[HSE06 on r2SCAN geometries] amorphous In-Zn-O with In:Zn = 1:3, O atom (bonded to 4 Zn; 3.59 Å from the defect) at interstitial H (charge -1; as a hydroxyl; nearest metals Zn at 2.5 Å, Zn at 2.6 Å, Zn at 2.7 Å, Zn at 2.7 Å and In at 2.9 Å) (remark: such values missed their lab check; a learned potential made the glass; it may ionize in a larger cell; metals trap two of the electrons, and in HSE06 such forms are almost never as stable as charge +1; includes a lasting rearrangement of the glass): ¹⁷O quadrupolar coupling constant C_Q = 2.88 MHz
[r2SCAN-D4/SMD//B3LYP-D4] aqueous reaction between the OH⁻ anion and Si(SiH3)3-H (a cluster analogue of silicon) that breaks the Si–H bond, associative pathway, 6 additional explicit waters, etchant concentration 1 mol/L (remark: this method missed its lab check): Gibbs free energy barrier at 25 °C (largest rise from the reactants or any preceding minimum) = 72.9 kJ mol⁻¹, log10 of the pseudo-first-order Eyring rate constant per bond in s⁻¹ at 25 °C and 1 mol/L etchant = 0.0
[LAK on r2SCAN geometries] amorphous In-Zn-O with In:Zn = 1:2, O atom (bonded to 2 In and 2 Zn; 3.03 Å from the defect) at an O vacancy holding two H (charge 0; as two H on metals; the missing O was bonded to 1 In and 3 Zn; nearest metals Zn at 1.8 Å, In at 1.8 Å, Zn at 2.2 Å, Zn at 2.7 Å and In at 3.2 Å) (remark: such values missed their lab check; a learned potential made the glass): ¹⁷O quadrupolar coupling constant C_Q = 2.11 MHz
[LDA] m-Hf0.5Zr0.5O2 (P21/c), εxx = εyy = 0% referred to the polar phase's (011) plane, this phase's own lowest-energy orientation, one SQS realization, Hf16Zr16O64 (remark: not checked against measurements): film energy relative to the polar orthorhombic phase (Pca2_1) film = 70.6 meV per formula unit